{"compound": "ZnBaSbF", "space_group": "P4/nmm", "method": "PBE", "formation enthalpy [eV atom⁻¹]": -1.8}
{"compound": "V2CaAs2O10", "space_group": "Fdd2", "method": "PBE+U", "formation enthalpy [eV atom⁻¹]": -2.3}